AgIn6Au5Sn3 (P1), neutral Sn-on-Au antisite (next to 1 Ag, 6 In and 1 Sn), 30-atom cell, from the pure elements by DFT (r2SCAN) => energy of formation 1.17 eV
MoPt3 (P63/mmc) by DFT (r2SCAN) => DOS near E_F (about ±0.4 eV) 0.736 states/eV per atom
CoCu3Al5 (I-4m2, #119), (100) facet, thickness t = 4.0 Å by DFT (PBEsol) => DOS near E_F (about ±0.2 eV) 0.573 states/eV per atom, largest atomic spin magnetic moment 0.000 μ_B
YIrZn4 (F-43m, #216), neutral V_Ir, 24-atom supercell by TM (remark: doubtful) => total spin magnetic moment of the cell 1 μ_B
Ge7Si3C4 (Cm, #8), neutral V_C (site 3 of 4), 42-atom supercell by GFN1-xTB (tight binding) => DOS near E_F (about ±0.4 eV) 0.244 states/eV per atom
MgHf2Ir3 (P4/mmm, #123), (101) facet, thickness t = 15.0 Å by hybrid DFT (HSE06) => calculated energy gap 0.00 eV
MnCo5Ga4 (P4/mmm, #123), (101) facet, thickness t = 11.1 Å by r²SCAN+rVV10 (remark: doubtful: it includes the strain energy of another functional's geometry) => specific surface energy 2.61 J/m^2
δ-Pd2Al3 (P-3m1, #164) by rev-vdW-DF2 => DOS near E_F (about ±0.4 eV) 0.237 states/eV per atom